Simulation summary

DFT-r2SCAN gives tetragonal SrAu2O2 (I41/amd, #141) an electron effective mass m_n* (density of states) of 0.22 m₀, an effective DOS N_c (T = 300 K) of 2.6e+18 per cm³, a gap to the next-higher conduction band of 0.17 eV, an effective mass (holes) of 1.1 m₀, an effective hole mass for density of states calculations of 1.8 m₀ and an effective valence band density of states (300 K) of 5.9e+19 per cm³.
DFT-HSE06 gives triclinic C8H7EuO9S (P-1, #2) a calculated minimum direct energy gap of 2.68 eV.
DFT-HSE06 gives Na6CdF8 (Fm-3m) a calculated minimum direct energy gap of 6.84 eV and a calculated fundamental gap including spin–orbit effects of 6.83 eV.
DFT-r2SCAN predicts that orthorhombic Mg5Pd (Pmma, #51) has a density of electronic states at ε_F of 0.37 per eV per atom.
DFT-r2SCAN gives trigonal Ti6CN (P-31c, #163) a density of electronic states at ε_F of 0.75 per eV per atom.
DFT-r2SCAN gives rhombohedral BaPt4CuSn2 (R-3m, #166) a calculated fundamental gap including spin–orbit effects of 0.00 eV.
DFT-r2SCAN predicts that tetragonal K3IrF8 (I4/mmm, #139) has an electron effective mass m* of 23.00 m₀.
DFT-r2SCAN gives YRh4Al3 (R-3m) an ω_p of 3.92 eV, a root-mean-square Fermi velocity of 5.94 ×10⁵ m/s, a resistivity–mean free path product (ρλ) of 21.3 ×10⁻¹⁶ Ω m², an ω_p,min of 2.68 eV, a largest intraband plasma frequency of 4.41 eV and a ρ_0λ along the best axis of 16.9 ×10⁻¹⁶ Ω m².
DFT-r2SCAN gives monoclinic Lu2Ta2O7Cl2 (C2/m, #12) an electron effective mass m* of 1.60 m₀.
r2SCAN+rVV10 predicts that monoclinic LiPaCl6 (C2/m, #12) has a shear modulus G of 9.6 GPa, a Young's modulus E of 23.9 GPa, a Poisson's ratio σ of 0.25, a crystallographic density D_x of 3.56 g/cc, a bulk modulus of elasticity of 14.7 GPa and a universal anisotropy index A^U of 0.91.
r2SCAN+rVV10 gives tetragonal CuC8H16S4I (I4, #79) a nearest-neighbour bond length d(C–H) of 1.09 angstrom, a nearest-neighbour bond length d(C–S) of 1.81 angstrom, a nearest-neighbour bond length d(Cu–S) of 2.47 angstrom and a nearest-neighbour bond length d(Cu–I) of 2.62 angstrom.
r2SCAN+U predicts that CsV3O(PO4)(P2O7)2 (Cm) has a 5p orbital population per Cs atom (occupied states) of 6.0, a cesium 5p band centre (filled states only, valence band top at zero) of -6.90 eV, a 3d orbital population per V atom (occupied states) of 2.9, a vanadium 3d band centre (filled states only, valence band top at zero) of -3.88 eV, a 3p orbital population per P atom (occupied states) of 1.1 and a phosphorus 3p band centre (filled states only, valence band top at zero) of -6.50 eV.
DFT-r2SCAN gives tetragonal PdZn3 (I4/mmm, #139) a ratio of absorption cross-section to particle volume for a small sphere suspended in water at wavelengths of 400 to 700 nm of 18 μm²/μm³ and a ratio of absorption cross-section to particle volume for a small sphere suspended in water at wavelengths of 700 to 1350 nm of 3.8 μm²/μm³.
r2SCAN+SOC gives IrAsS (Pca21) a spin-splitting energy ΔE (VB) of 110 meV, a conduction-band spin splitting Δ_c of 11 meV and a spin-splitting strength α in the conduction band of 0.24 eV Å.
DFT-r2SCAN gives tetragonal NbCuAl (I4mm, #107) a spectral position of the reflectivity minimum of 530 nm and a dip reflectivity R_dip of 46 %.
DFT-HSE06 predicts that orthorhombic MgScAlS4 (Imma, #74) has a calculated band gap of 2.09 eV.
DFT-r2SCAN gives PbFCl-type calcium hydride chloride (P4/nmm, #129) an ab-plane effective electron mass of 0.56 m₀ and an effective mass of electrons along the crystallographic c axis of 1.2 m₀.
r2SCAN+rVV10 predicts that trigonal NaTlSnBr6 (P-31c, #163) has an ab-plane effective electron mass of 1.7 m₀ and an effective mass of electrons along the crystallographic c axis of 1.9 m₀.
DFT-r2SCAN gives tetragonal TiNi9In2 (P4/mmm, #123) a formation enthalpy of -0.19 eV per atom.
DFT-r2SCAN predicts that tetragonal ThMgSi2 (I41/amd, #141) has a formation enthalpy of -0.53 eV per atom.
DFT-r2SCAN predicts that tetragonal LaRhAl4Si2 (P4/mmm, #123) has an ω_p of 3.79 eV, a root-mean-square Fermi velocity of 5.65 ×10⁵ m/s, a resistivity–mean free path product (ρλ) of 21.1 ×10⁻¹⁶ Ω m², an ω_p,min of 3.11 eV, a largest intraband plasma frequency of 4.09 eV and a ρ_0λ along the best axis of 18.5 ×10⁻¹⁶ Ω m².
r2SCAN+U+rVV10 gives monoclinic RbMgMnCl6 (C2, #5) a m(Mn) of 3.79 μ_B.
DFT-r2SCAN gives the 193Ir Mössbauer resonance in tetragonal La2IrPt3Sb4 (P-4m2, #115) a δ_IS (Ir, rel. to Ir metal) of -1.03 mm/s.
r2SCAN+rVV10 gives monoclinic Tl3Pr2TbS6 (C2/m, #12) a ⟨q_Bader⟩(Tl) of 0.61 e, a ⟨q_Bader⟩(Pr) of 1.95 e, a ⟨q_Bader⟩(Tb) of 1.94 e and a ⟨q_Bader⟩(S) of -1.28 e.